## zinc blende GaAs, Ga vacancy, charge 0, spin 3/2, about C3v symmetry, nucleus: As with 3 Ga at 2.46 Å, with the most spin
PBEsol on HSE06 geometries results
remark: not a gapped ground state in this method
atomic spin population (Voronoi partitioning): 0.458 electrons

## a free-standing (112) film of 6 cation layers cut from anatase (I41/amd) TiO2, with 1 × (O replaced by 2 F) on each face per 29 Å² cell
one-shot HSE06 on r²SCAN+rVV10 orbitals and geometries results
remark: not checked against measurements; these methods wrongly put other TiO2 phases below rutile
energy relative to the bulk rutile (P42/mnm) phase and free HF and H2O at 0 K: -71.9 meV per cation
energy of the parent bulk crystal relative to bulk rutile (P42/mnm): -90.5 meV per cation